amorphous Ga-Zn-O with Ga:Zn = 2:1, H atom (neighbours Zn at 1.66 Å (which has 3 O), Ga at 1.83 Å (4 O); nearest O at 2.40 and 2.54 Å) at an O vacancy holding one H (charge 0; as H on metal; the missing O was bonded to 2 Ga and 2 Zn; nearest metals Zn at 1.9 Å, Ga at 2.0 Å, Zn at 2.4 Å, Ga at 2.4 Å and Zn at 3.4 Å) by LAK on r²SCAN geometries (remark: not checked against measurements; a learned potential made the glass; it may ionize in a larger cell; this form is never the stable one in HSE06) => ¹H isotropic hyperfine coupling constant 61.5 MHz, weakest principal hyperfine coupling to the hydrogen-1 nucleus 58.5 MHz, intermediate-magnitude principal value of the ¹H hyperfine tensor 60.0 MHz, principal value of A(¹H) with the largest magnitude 65.8 MHz